## hexagonal Gd2O3 [P-3m1], (0001) surface, 11.7 Å film
r²SCAN+rVV10 results
total magnetic moment per atom: 2.80 μB per atom

## tetragonal Ca2PbTiO6 [I4/m]
PBEsol results
mean atomic volume: 12.4 A^3/atom

## trigonal CrGeTe2 [P-3m1], (10-10) slab, 7.2 Å film
PBE results
total magnetic moment per atom: 0.99 μB per atom

## tetragonal ScNi2Si2 [I4/mmm], (100) slab, 3.8 Å film
PBE results
E_vac − E_F: 4.50 eV